Computed values

At the r2SCAN+rVV10 level, one Ne atom in glassy GeSe2 (at the top of the barrier in one periodic cell's bottleneck, closest contact 2.84 Å between Ne of the gas and Se of the glass, opening centred 2.62 Å from the nearest atom of the undisturbed structure) (remark: a learned potential made the glass) shows a Bader charge of Ne of -0.06 e, a largest displacement of an atom of the glass of 0.50 Å and a strain energy of the glass of 0.17 eV.